According to r2SCAN+rVV10, the reaction N-H* + HfCp2Cl2 → N-Hf(C5H5)2Cl* + HCl (HfCp2Cl2 = dichlorobis(cyclopentadienyl)hafnium) at a full inhibitor layer of acetic acid (bound by AcOH + NH2* → C2H3O2* + NH3; 4.3 per nm²) on amorphous Si3N4, surface groups: 4.3 NH2/nm² + 4.3 NH/nm² (1.16 nm² surface unit cell) (remark: a spectator ligand has slipped on or left its metal; one patch of a glass that a learned potential made; the slab has a lower form) has a Bader charge on the reacting N atom in the transition state of -2.11 e, a Bader charge on the reacting H atom in the transition state of 0.40 e, a Bader charge on the reacting Hf atom in the transition state of 2.30 e and a Bader charge on the reacting Cl atom in the transition state of -0.53 e.